Simulation summary

Q: What does LDA+U give for the (11-20) surface of PtCoO2 (space group R-3m) (8.4 Å film)?
A: The mean density of states in a window of roughly ±0.2 eV centred on EF is 0.367 states/eV per atom.